First-principles data

A neutral Y atom on Ga's site in GaN(000-1)-(2×2)-Ga_ad, clean surface (A = 1.05 nm² per surface cell) was studied in ωB97M-V//r2SCAN+rVV10 (remark: r2SCAN+rVV10 missed its lab check), where its segregation energy from the sixth atomic layer to the second atomic layer (negative if favourable) equals -2.54 eV and its segregation energy from the sixth atomic layer to the fourth atomic layer (negative if favourable) equals -0.11 eV.

A neutral B atom on Ga's site in clean GaAs(111)B-2×2 (1.66 nm² cell) was studied in RPBE//r2SCAN+rVV10 (remark: r2SCAN+rVV10 missed its lab check), where its segregation energy from the sixth atomic layer to the second atomic layer (negative if favourable) equals -0.49 eV and its segregation energy from the sixth atomic layer to the fourth atomic layer (negative if favourable) equals 0.09 eV.

Within r2SCAN+rVV10, a neutral Si atom on In's site in clean InAs(111)B-2×2 (1.92 nm² cell) (remark: this method missed its lab check) is found to have a segregation energy from the sixth atomic layer to the second atomic layer (negative if favourable) of -0.34 eV and a segregation energy from the sixth atomic layer to the fourth atomic layer (negative if favourable) of 0.13 eV.

Within RPBE//r2SCAN+rVV10, a neutral As atom on N's site in H-covered AlN(0001) surface (θ(H) = 3/4 of atop sites, 1.00 nm² surface cell) (remark: r2SCAN+rVV10 missed its lab check; includes a rearrangement of the surface) is found to have a segregation energy from the sixth atomic layer to the second atomic layer (negative if favourable) of -3.15 eV and a segregation energy from the sixth atomic layer to the fourth atomic layer (negative if favourable) of -0.62 eV.